r²SCAN run on Mg3Zn2O5 (R-3m), +1.6% biaxial strain in the (0001) plane, other dimensions held finished: E(ε) − E(0) = 6.191 meV per atom, ⟨σ∥⟩ (tension positive) = 6.597 GPa
GGA-PBEsol run on BeZn4SeTe4 (Imm2), +1.5% biaxial strain in the (100) plane finished: E(ε) − E(0) = 3.810 meV per atom, ⟨σ∥⟩ (tension positive) = 1.573 GPa